Simulation summary

MACE-MPA-0 (machine-learned potential) predicts that cubic Mo$_6$RuNi (Pm-3, #200) has a bulk modulus of 268 GPa.
rMS-RPBEl predicts that tetragonal LaYGa$_2$ (P4/mmm, #123) has a volume of 25 Å³/atom.
PET-OMAD-S (machine-learned potential) gives monoclinic ScYAl$_2$N$_4$ (P2/m, #10) (remark: without LO-TO splitting) a top optical phonon of 678 cm-1.
GGA-PBEsol predicts that AgIn2PSe2 (I-4m2) (+0.5% biaxial strain in the (001) plane) has a lowest optical phonon at the zone centre (negative if imaginary) of 31.32 cm⁻¹.
MACE-MPA-0 (machine-learned potential) gives TaRuNiCu (I-4m2) a lowest optical phonon at the zone centre (negative if imaginary) of 135.6 cm⁻¹.
GGA-PBEsol gives hexagonal SrPtAs (P-6m2, #187) an electrons' mean free path at 300 K of 4.169 nm.
rVV10 predicts that monoclinic ordered AuGaSe$_{1.5}$S$_{0.5}$ (Pm, #6) has a volume of 25 Å³/atom.
r2SCAN+rVV10 gives tetragonal B$_2$NAs (P-4m2, #115) (-1.6% [001] uniaxial strain) a volume of 9 Å³/atom.
PET-OMat-S (machine-learned potential) gives trigonal Sc$_3$Rh$_2$ (P-3m1, #164) a lowest optical phonon at the zone centre (negative if imaginary) of 125.1 cm⁻¹.
HISS gives tetragonal FeRh$_3$Al$_2$ (P4/mmm, #123) a volume of 13 Å³/atom.
MACE-MPA-0 (machine-learned potential) gives Y3ZnCd2In6 (C2/m) an energy of formation of -0.4 eV/atom.
GGA-PBEsol predicts that monoclinic K$_2$MgGeSeS$_3$ (Cm, #8) has a longitudinal speed of sound in a polycrystal of 3.915 km/s, a transverse speed of sound in a polycrystal of 2.218 km/s and an elastic Debye temperature of 254.5 K.